Mg2RhAlIn2 intermetallic [C2/m, no. 12] was studied in r²SCAN, where its density equals 5.785 g/cm³, its mean distance to the nearest neighbour equals 2.784 Å, its lattice constant a equals 9.127 Å, its lattice constant b equals 5.877 Å, its lattice constant c equals 5.262 Å and its β of the conventional cell equals 123.9 °.
Rh2CuAl5 intermetallic [Pm, no. 6] was studied in r²SCAN, where its density equals 6.001 g/cm³, its mean distance to the nearest neighbour equals 2.551 Å, its lattice constant a equals 4.427 Å, its lattice constant b equals 2.902 Å, its lattice constant c equals 8.917 Å and its β of the conventional cell equals 102.5 °.